crystal  space group  case  functional  remark  result
cubic indium phosphide  F-43m  Si dopant on an In site complexed with antisite P on the In sublattice (Si_In–P_In), charge +2, spin 1/2, about Cs symmetry, nucleus: In with 4 P at 2.55 to 2.62 Å, 6.15 Å from the atom with the most spin  r2SCAN on HSE06 geometries  -  integrated spin magnetization in the atom's Voronoi volume 0.018 electrons
amorphous In-Ga-Zn oxide (In:Ga:Zn = 3:2:1)  -  O atom (bonded to 2 In, 1 Ga and 1 Zn; to 1 In, 1 Ga and 1 Zn without the defect; 2.73 Å from the defect) at an O vacancy (charge +2; the missing O was bonded to 1 In and 2 Ga; nearest metals Ga at 1.7 Å, In at 2.4 Å, Ga at 2.9 Å, Ga at 3.0 Å and In at 3.4 Å)  LAK on r2SCAN geometries  such values missed their lab check; a learned potential made the glass; includes a lasting rearrangement of the glass; the sign means little, as η is near 1  nuclear quadrupole coupling constant C_Q of ¹⁷O 4.40 MHz
Mo(110) with no preadsorbed species  -  band of the bend of CH bonded to two C and two Mo (mixed with the C-C stretch of CH bonded to two C and two Mo; C-C stretch of CH bonded to two C and Mo; the 5th highest in wavenumber of 7 such; one mode per cell) at the reacting site before the step C5H5* + H* → CpH (earlier: CpH dissociates at a bond to H), in-plane cell area of 1.1 nm²  PBEsol  not checked against measurements  infrared intensity per cell for polarization perpendicular to the surface 3.1 km/mol
gaseous HfCp(NMe2)  -  name: (cyclopentadienyl)(dimethylamido)hafnium  G0W0@ωB97X-D3(BJ)//ωB97X-D3(BJ)  not checked against measurements; spin-contaminated  IE of occupied level 13, numbered from the top with degenerate levels merged 19.6 eV; IE of occupied level 14, numbered from the top with degenerate levels merged 22.5 eV; IE of occupied level 15, numbered from the top with degenerate levels merged 22.6 eV; IE of occupied level 16, numbered from the top with degenerate levels merged 26.7 eV; IE of occupied level 17, numbered from the top with degenerate levels merged 27.0 eV
m-zirconia  -  Ag dopant on a Zr site (Ag_Zr), total magnetic moment 1 μB for q = -2 and 0 μB for q = -3  r²SCAN  this method missed its lab check  ε(2-/3-) − Ev 2.22 eV; Ec − ε(2-/3-) 1.93 eV
amorphous In-Ga-Zn oxide (In:Ga:Zn = 2:3:1)  -  In atom (bonded to 5 O at 2.08 to 2.31 Å), defect-free, quenched sample 8  HSE06 on r2SCAN geometries  such values missed their lab check, which had only other elements; a learned potential made the glass  C_Q (e²qQ/h) of ¹¹⁵In -194 MHz
lone Mo adatom on the Ge-alloyed Al(111) surface, with Ge in 25% of top-layer sites  -  -  r2SCAN+rVV10  this method missed its lab check on metal adatoms; the adatom is metastable, as it's lower once it enters or rearranges the surface; functionals disagree on its spin; the added element's arrangement is assumed  adsorption energy relative to the free atom (negative = bound) -2.866 eV
gas-phase silylation Co(Me-amd)2 + Si2H6 → Co(Me-amd)(SiH3) + SiH3N(C(CH3)(NCH3))(CH3)  -  Me-amd: N,N'-dimethylacetamidinate  r2SCAN-D4//ωB97X-D3(BJ)  not checked against measurements; the saddle lies below the separated products  enthalpy of activation at 298 K relative to the separated reactants on the quartet path 0.9 kJ/mol
In-Zn-O in the amorphous phase (In:Zn at. ratio 5:1)  -  O atom (bonded to 3 In and 1 Zn; 3.66 Å from the defect) at interstitial H (charge +1; as a hydroxyl; nearest metals In at 2.6 Å, In at 2.6 Å, In at 2.6 Å, In at 2.8 Å and In at 3.4 Å)  r²SCAN  such values missed their lab check; a learned potential made the glass  nuclear quadrupole coupling constant C_Q of ¹⁷O 2.64 MHz; EFG asymmetry parameter η 0.37
CuBr (bulk)  F-43m  etch reaction CuBr(s) + 2 pyridine(g) → CuBr(py)2(g) (py = pyridine)  RPBE//r2SCAN+rVV10  only r2SCAN+rVV10 has a lab check's verdict  overall reaction energy per atom removed -0.40 eV
amorphous In-Ga-Zn oxide (In:Ga:Zn = 5:1:6)  -  O atom (bonded to 2 In and 2 Zn; 3.42 Å from the defect) at an O vacancy with one H 3.3 Å away (charge -1; as H on metal; the missing O was bonded to 2 In and 2 Zn; the metals nearest to the vacant site are In at 1.6 Å, Zn at 1.8 Å, Zn at 2.0 Å, Zn at 2.3 Å and Zn at 3.6 Å)  r²SCAN  not checked against measurements; a learned potential made the glass; it may ionize in a larger cell; metals trap two of the electrons, and in HSE06 such forms are almost never as stable as charge +1; without the cell's charged background, about 0.2 eV higher per unit of positive charge; with the core hole its sign may differ  O 1s binding energy shift without final-state effects, relative to the O average in the defect-free film 0.68 eV; initial-state ΔBE(O 1s) vs. the same atom without the defect 0.27 eV
amorphous In-Zn oxide (In:Zn = 2:1)  -  O atom (bonded to 2 In and 1 Zn at 1.94 to 2.31 Å), defect-free, quenched sample 3  r²SCAN  such values missed their lab check; a learned potential made the glass  nuclear quadrupole coupling constant C_Q of ¹⁷O 4.90 MHz; EFG asymmetry parameter η 0.37
alpha-alumina  R-3c  Zn dopant on an Al site complexed with a Cl dopant on an O site (Zn_Al–Cl_O), in the q = 0 charge state  r²SCAN  such values missed their lab check  initial-state O 1s core-level binding energy shift relative to the pristine crystal for an atom 3.7 Å from the defect center 0.12 eV; initial-state O 1s core-level binding energy shift relative to the pristine crystal for an atom 3.9 Å from the defect center 0.15 eV; initial-state O 1s core-level binding energy shift relative to the pristine crystal for an atom 4.3 Å from the defect center -0.20 eV; initial-state O 1s core-level binding energy shift relative to the pristine crystal for an atom 4.8 Å from the defect center 0.32 eV; initial-state O 1s core-level binding energy shift relative to the pristine crystal for an atom 5.0 Å from the defect center -0.23 eV
acid hydrolysis of the Si–N bond in the silicon nitride cluster model Si(NHSiH3)2(NH2)-NHSiH3 by H3O⁺ in aqueous solution  -  explicit solvation by 3 further H2O, 1 mol dm⁻³ etchant, by an associative mechanism  ωB97M-V/C-PCM//B3LYP-D4  this method missed its lab check; in ωB97M-V/SMD it lies below a neighboring minimum, so is no barrier from that side  G_rel of the 3rd TS (2 H transfers, T = 25 °C, separated reactants as reference) 19.5 kJ/mol
diamond cubic silicon  -  interstitial Si complexed with substitutional As (Si_i–As_Si), total spin moment of 1 μB in the +2 charge state and 0 μB in the +1 charge state, with a metastable structure in the +1 charge state  HSE06  one charge is never the lowest (negative U); it has rearranged away from the named sites; the pair isn't bound at some charges; such values missed their lab check  relaxation energy in charge state +2, from the equilibrium geometry of charge state +1 0.29 eV; Huang–Rhys S of the final charge state +2 after a vertical transition at the geometry of charge state +1 14; effective phonon energy at charge +2, +2/+1 configuration coordinate 20 meV; relaxation energy in charge state +1, from the equilibrium geometry of charge state +2 0.20 eV; Huang–Rhys S of the final charge state +1 after a vertical transition at the geometry of charge state +2 13; effective phonon energy at charge +1, +2/+1 configuration coordinate 15 meV
bare β-Ga2O3(010)  -  surface Ga atom (bonded to 5 O; 1.7 Å below the adsorbate-free surface's top heavy atom) beside reacted SiHMe3 (split into C3H9Si (on O) and H (on Ga)), coverage 0.73 per nm²  r2SCAN ΔSCF on r2SCAN+rVV10 geometries  its lab check passed, but had no case like this; the surface is metastable, as it has a lower form; its calibration, in a metal, may not carry over; other products may be lower  Ga 2p3/2 core-level binding energy (CLBE, from the surface's pre-adsorption vacuum level, aligned to one measured peak) 1123.16 eV
SiO2(0001) (α-quartz, 9.7 geminal SiOH/nm²)  -  etch step (*O)SiCl3 + HCl(g) + H2O(g) → *OH + H2O(g) + SiCl4(g) (HCl breaking the last Si-O back bond, with H2O as the proton's relay; once the site has reacted with 1 HCl), simulation cell of 1.44 nm²  HSE06-D3(BJ)//r2SCAN+rVV10 with a CCSD(T) cluster correction  not checked against measurements; a proton is already shared or passed in the adsorbed state  co-adsorption energy of the two reactant molecules (negative if bound) -0.88 eV
single adatom of Pt at a step of type A (square microfacet) on Rh(111)  -  -  transition-state theory on RPBE with PBEsol's prefactor  the same calculation in r2SCAN+rVV10 missed its lab check on barriers  step-edge diffusion hop rate per path along the lower side of the step at 25 °C 240 s⁻¹; step-edge diffusion hop rate per path along the lower side of the step at 100 °C 26000 s⁻¹; step-edge diffusion hop rate per path along the lower side of the step at 250 °C 5.4e+06 s⁻¹; step-edge diffusion hop rate per path along the lower side of the step at 400 °C 1.1e+08 s⁻¹
Ga-Zn-O in the amorphous phase (Ga:Zn at. ratio 1:2)  -  Zn atom (bonded to 3 O at 1.85 to 2.00 Å), defect-free quenched configuration #4  HSE06 on r2SCAN geometries  such values missed their lab check; a learned potential made the glass  ⁶⁷Zn C_Q 52.4 MHz
CH2CHC adsorbed on Al-terminated D023-ZrAl3(110)  -  -  rev-vdW-DF2  this method missed its lab check  formation energy relative to CH4(g) and H2(g) 3.18 eV
Ni(CH2CHCH2)2(a) → Ni(CH2CHCH2)(CH2CCH2)(a) + H(a) on Si-terminated NiSi2(111) predosed to a coverage of 7.8 Cl atoms/nm²  -  in-plane cell area 1.15 nm²  r2SCAN+rVV10//rev-vdW-DF2  the same calculation in rev-vdW-DF2 missed its lab check on clean surfaces' barriers; it may split as it lands; the surface itself rearranges; the layer rearranges into a higher form than its reference, and a lower one may exist  Ea from the adsorbed reactant 2.54 eV
uncoated rutile-phase GeO2(110)  -  ordered monolayer of the phosphonic acid C12H27O3P (R-PO(OH)2 → RPO3H* + H*, R = dodecyl, H* on a surface anion), molecular coverage 2.8 nm⁻², 1 per periodic cell  rev-vdW-DF2  not checked against measurements; sensitive to the slab's thickness  energy of reaction per attached molecule starting from the unfunctionalised substrate and the gas (negative if downhill) -3.86 eV; areal reaction energy ΔE/A (uncoated surface and gas as reference, ΔE < 0 favorable) -10.8 eV/nm²
hafnium disilicide  Cmcm  free-standing 0.58 nm diameter [100] nanowire, 6 atoms/cell, cell formula Hf2Si4, 300 K, I ∥ wire axis  RPBE on rescaled r2SCAN geometries  not checked against measurements  ballistic conductance 3.47 G₀; ballistic electrical conductance divided by cross-section area 0.993 ×10¹⁵ S/m²; area-normalized ballistic conductance relative to bulk 2.62; conductivity ratio σ/σ_bulk assuming equal, constant relaxation times 1.85; relative contribution of the majority spin channel to the total ballistic conductance 43 %
a-InGaZnO (In:Ga:Zn = 5:1:3)  -  O atom (bonded to 3 In and 1 Zn; 3.57 Å from the defect) at interstitial H (charge -1; as H on metal; nearest metals In at 1.8 Å, In at 1.9 Å, Zn at 2.8 Å, Ga at 2.9 Å and Zn at 3.2 Å)  HSE06 on r2SCAN geometries  such values missed their lab check; a learned potential made the glass; usually not the lowest form at this charge  nuclear quadrupole coupling constant C_Q of ¹⁷O 1.37 MHz